crystal, symmetry, case, theory, remark, result
AlIr, "Pm-3m, no. 221", "vacancy-mediated Pt diffusion, on Ir's site, paired with a vacancy of Ir", PBEsol on r2SCAN geometries, not checked against measurements, impurity–vacancy binding energy (positive if attractive) 0.16 eV
aqueous equilibrium [MoO(OH)4]⁻ + HF ⇌ [MoOF(OH)3(H2O)]⁻, -, -, LC-ωPBE-D3(BJ)/SMD//B3LYP-D4 with no outer waters, "not checked against measurements, and ωB97M-V/SMD's mean absolute error on binding constants is 9.3 log units", log10(Keq) at T = 25 °C 5.4
O3 on GaN(10-10) capped by one F per surface Ga and one H per surface N, -, "coverage 1.01 per nm², intact", ωB97M-V//r2SCAN+rVV10, not checked against measurements, "E_slab+ads − E_slab − E_ads,free -0.42 eV"
zinc-blende ZnS, F-43m, "Cl on S's site next to interstitial H, charge 0, C2v symmetry, atom: the defect's Cl, with 4 Zn and 1 H as neighbours", r²SCAN, -, "ωE (stiffest axis, all other atoms clamped) 240 1/cm; Einstein wavenumber along the intermediate principal axis (all other atoms fixed) 214 1/cm; Einstein-oscillator wavenumber ν̃_E for one atom vibrating along its axis of smallest force constant in an otherwise rigid lattice 110 1/cm"
amorphous oxide of In and Zn in the atomic ratio 2:1, -, "O atom (bonded to 2 In and 2 Zn; 2.93 Å from the defect) at an O vacancy holding one H (charge +1; as H on metal; the missing O was bonded to 4 In; nearest metals In at 2.1 Å, In at 2.2 Å, In at 2.4 Å, In at 2.8 Å and Zn at 3.7 Å)", r²SCAN, "not checked against measurements; a learned potential made the glass; the structure isn't a minimum in HSE06; without the cell's charged background, about 0.2 eV higher per unit of positive charge; with the core hole its sign may differ", "initial-state O 1s core-level binding energy shift relative to the O average in the defect-free film 0.09 eV; initial-state contribution to the O 1s binding energy shift, referenced to the same atom with no defect present 0.30 eV"
Ir_i in amorphous TiSi2O6, -, "charge +1, Fermi level at mid-gap, mean over cells' lowest sites", PBEsol on r2SCAN geometries, not checked against measurements; a learned potential made the glass, solution energy with respect to elemental bulk Ir 3.19 eV; solution energy relative to an isolated Ir atom -5.18 eV
amorphous In-Ga-Zn-O (In:Ga:Zn = 4:1:1), -, nearest metal to an H on metal at an O vacancy holding two H (charge 0), r2SCAN ΔSCF, not checked against measurements; a learned potential made the glass; some sites include a lasting rearrangement of the glass, "average In 3d binding energy shift for 10 sites occupied by In, with respect to the In average in the defect-free film 0.00 eV; lowest shift in In 3d core-electron binding energy (ΔCEBE) among 10 indium sites, measured from the indium mean in the defect-free film -0.54 eV; maximum ΔEB(In 3d) over 10 In-occupied sites, referenced to the mean for In in the defect-free film 0.32 eV; 1σ of the In 3d CLS (N = 10 sites with In as that atom) 0.25 eV; In 3d core-level binding energy shift relative to the In average in the defect-free film, averaged over the 4 sites bonded to 4 O and 1 H 0.11 eV; In 3d core-level binding energy shift relative to the In average in the defect-free film, averaged over the 5 sites bonded to 5 O and 1 H -0.08 eV"
"SiO2 (amorphous, free surface OH: 1.4 nm⁻²)", -, "etch step (*O)SiF3 + HF(g) → *OH + SiF4(g) (HF breaking the last Si-O back bond, with a neighbouring group of the surface as the proton's relay; once the site has reacted with 2 HF), at the Si that starts bonded to F at 1.56, F at 1.57, F at 1.58 and O at 1.59 Å, whose 1.59 Å bond breaks, 1.45 nm² cell", rev-vdW-DF2//r2SCAN+rVV10, "r2SCAN+rVV10 missed its lab check on barriers; a higher saddle may lie on the way; one patch of a glass that a learned potential made; one site of one small amorphous model; the saddle covers only a later part of the step; the surface is metastable, as it has a lower form", intrinsic activation barrier (referenced to the adsorbed reactants) 1.69 eV; TS energy relative to isolated reactants 1.27 eV
"4H-polytype SiC, (000-1) surface with bilayer steps, remaining dangling bonds terminated by H", -, "reaction Si2H6(g) → SiH3* + SiH3* (dissociative adsorption; SiH3 goes to the C atom and SiH3 to the Si atom) at an atom of a step's edge and the lower terrace's nearest (bare Si and bare C), 2.62 nm² cell", HSE06-D3(BJ)//r2SCAN+rVV10, not checked against measurements, "energy of adsorption before reaction, with negative values for bound states -0.41 eV; reaction energy from separated reactants to product -3.01 eV"
α-aluminum oxide, -, "Os_Al defect, charge +3, spin 1, about C1 symmetry, nucleus: Al with 6 O at 1.78 to 2.17 Å, 2.92 Å from the atom with the most spin", r2SCAN on HSE06 geometries, the isotropic part lacks core polarization, isotropic component of the aluminum-27 hyperfine interaction 6.67 MHz; b(²⁷Al) = (A∥ − A_iso)/2 1.10 MHz
Ni(CH2CHCH2)2 on the Ni-terminated (100) surface of δ-Ni2Si (axes b < a < c) bearing 4.8 I atoms per nm², -, 1.05 nm² cell, rev-vdW-DF2, "this method missed its lab check on clean surfaces; close to its periodic image, so may depend on the cell's size", chemisorption or physisorption energy (negative if bound) -1.13 eV
"bare Ta(110) following chlorine adsorption, 4.3 × 10¹⁴ cm⁻² Cl added", -, "removal of one surface atom as TaCl3(g), 0.92 nm² cell", r2SCAN+rVV10, not checked against measurements; an upper bound, "ΔE_rem (minimum over sites found, any ligands supplied by the surface) 9.82 eV"
an N vacancy with added Cl near the interface of Si3N4 on the polar faces of Al0.25Ga0.75N, -, "1.2 Å into the amorphous Si3N4 from interface 1, the metal face, (0001), of Al0.25Ga0.75N against Si3N4", TASK, one site in one model; a metastable level in HSE06; the same calculation in HSE06 missed its lab check, "E(+2/+1) − EV, with EV of Al0.25Ga0.75N 3.35 eV"
dissociation of adsorbed HCOOH into adsorbed HCOO and H on Ru(10-15) at an EtCp precoverage of 1.8 nm⁻², -, 1.69 nm² cell, optB88-vdW//rev-vdW-DF2, the same calculation in rev-vdW-DF2 missed its lab check on clean surfaces' barriers; an adsorbed state may be short-lived, activation energy from the adsorbed reactant 0.42 eV
distorted form of the adsorbate-free c-TaN(100) surface, -, "Cl atom (bonded to Mo, and to Ta of the surface; Cl-Mo 2.56 Å, Cl-surface Ta 2.46 Å; one of 2 alike) of intact adsorbed MoOCl4, coverage 0.65 per nm²", PBEsol ΔSCF on r2SCAN+rVV10 geometries, "its lab check passed, but had no case like this; the thin slab distorts; the surface is metastable, as it has a lower form; partly dissociated, with a bond stretched by over 18%; the slab is probably too thin, so it may be 0.4 eV off; at best metastable, as a reacted form is lower", "Cl 2p3/2 binding energy (referenced to the Fermi level, calibrated to one measured line) 198.95 eV"
elementary step Cu(CH3CH(CH3)NC(CH3)NC(CH3)CH3)* → Cu* + CH3CH(CH3)NC(CH3)NC(CH3)CH3* on θ-CuAl2(101) with Al/Cu termination, -, -, r2SCAN+rVV10//rev-vdW-DF2, the same calculation in rev-vdW-DF2 missed its lab check; the top lies below the separated reactants or products, activation energy from the adsorbed reactant -0.03 eV
ordered In0.25Al0.75As, "P-43m, no. 215", "Nb_In defect, an ordered alloy", r²SCAN, the spin is unsure, "number of unpaired spins in charge state +2 0.0; number of unpaired spins in charge state +1 1; number of unpaired spins in charge state 0 2; local magnetic moment on the Nb atom in charge state +1, within its PAW sphere 0.76 μB; local magnetic moment on the Nb atom in charge state 0, within its PAW sphere 1.39 μB"
wurtzite-structured Al0.67Sc0.33N(0001) thin film with ruthenium (0001) top and bottom electrodes shorted together, -, "8 cation planes thick, ordered alloy with zigzag chains of the rarer cation, hcp Ru strained to fit the film, abrupt single-domain model, polarized from bottom to top, with one N moved from the film's outermost layer into the electrode at the bottom interface, one per 83 Å², neutral cell", PBEsol with a finer k-mesh on r2SCAN+rVV10 geometries, not checked against measurements, energy to remove that N from the film and insert it into the electrode 2.76 eV
amorphous oxide of Ga and Zn in the atomic ratio 2:1, -, "O atom (bonded to 2 Ga and 1 Zn; 3.35 Å from the defect) at an O vacancy (charge 0; the missing O was bonded to 2 Ga and 1 Zn; nearest metals Zn at 1.6 Å, Ga at 1.7 Å, Ga at 2.4 Å, Ga at 3.1 Å and Ga at 3.2 Å)", r²SCAN, not checked against measurements; a learned potential made the glass; with the core hole its sign may differ, "initial-state O 1s core-level binding energy shift relative to the O average in the defect-free film 0.33 eV; initial-state contribution to the O 1s binding energy shift, referenced to the same atom with no defect present 0.07 eV"
silver at the coincidence-lattice interface of molybdenum (110) with the oxygen-terminated (0001) face of α-quartz SiO2, -, "one solute atom per 1.19 nm², matched at 17:6 surface cells, rotated by 4.7°, SiO2 strained by -0.9% and -4.3%", GGA-PBEsol, "not checked against measurements; an idealized interface, with no sites tried inside the SiO2; the partner has distorted", solute segregation energy to the lowest-energy site from a substitutional site in bulk Mo (negative if bound) -1.77 eV
CdTe, F-43m, "in compression along [100], other stresses relaxed", r²SCAN, -, dilatation ΔV/V0 at an applied compressive strain of 12% -2.8 %; dilatation ΔV/V0 at an applied compressive strain of 14% -3.4 %; dilatation ΔV/V0 at an applied compressive strain of 16% -4.0 %; dilatation ΔV/V0 at an applied compressive strain of 18% -4.8 %; dilatation ΔV/V0 at an applied compressive strain of 20% -5.6 %; dilatation ΔV/V0 at an applied compressive strain of 22% -6.5 %
pristine monoclinic HfO2(-111), -, "F atom (bonded to Cl, and to Hf of the surface; F-Cl 1.93 Å, F-surface Hf 2.20 Å) of intact adsorbed ClF3, coverage 0.76 per nm²", r2SCAN on r2SCAN+rVV10 geometries, "at best metastable, as a reacted form is lower; less sure, as electrons probably drifted into a level that the hole pulls down", Bader charge of F with the core hole (hole charge included) 0.02 e; increase in the adsorbate's Bader electron population with the core hole (an overestimate of the charge transfer) 0.33
an intermediate of the gas-phase ligand exchange AlF3 + In(CH3)3 → Al(CH3)F2 + In(CH3)2F, -, "singlet, with both the old and the new bonds", ωB97X-D3(BJ), -, r(Al–F) of the scissile bond 1.75 Å; MBO of the Al–F bond that breaks in the reaction 0.75; r(In–C) of the scissile bond 2.47 Å; MBO of the In–C bond that breaks in the reaction 0.38; r_Al–C (bond formed during the reaction) 2.04 Å; Mayer bond order of the new Al–C bond made by the reaction 0.78
gaseous Ni(PH3)⁻, -, "doublet, in loosely held pieces, anion of: (phosphine)nickel", ωB97X-D3(BJ), -, Ni–P distance 3.933 Å